{"formula": "C at the coincidence boundary between W (001) and TiN (001)", "case": "one solute atom per 0.80 nm², matched at 8:9 surface cells, rotated by 45°, TiN strained by -0.2% and -0.2%", "xc": "r2SCAN", "remark": "not checked against measurements; an idealized interface, with no sites tried inside the TiN", "free-surface segregation energy from an interstitial site in bulk W (negative if bound), solute on the TiN fracture surface [eV]": 0.09}
{"formula": "O-doped Σ9 (221)[1-10] symmetric tilt grain boundary in bcc W", "case": "one solute atom per 0.90 nm²", "xc": "r2SCAN", "remark": "not checked against measurements", "segregation energy to the free surface from an interstitial site in bulk tungsten, solute left where cleavage leaves it (negative if bound) [eV]": -5.05}